Calculated properties

GGA-PBEsol predicts that AuRb$_2$I (space group Cmcm, no. 63) has a frequency of the lowest Γ-point optical mode (negative values denote imaginary frequencies) of 17.13 1/cm.